DFT results

At the DFT-r2SCAN level, Ba₂Au₂Ga (space group C2/m) shows a Ga-site V_zz of 4.88 ×10²¹ V/m², an asymmetry parameter η of the Ga EFG tensor of 0.78, an absolute value of the nuclear quadrupole coupling constant of gallium of 20.2 MHz and a highest nuclear quadrupole resonance frequency of gallium of 11.1 MHz.
According to DFT-r2SCAN, Na₂AgP₄O₁₂ (space group C2/c) has an Ag atomic magnetic moment μ(Ag) of 0.54 μ_B.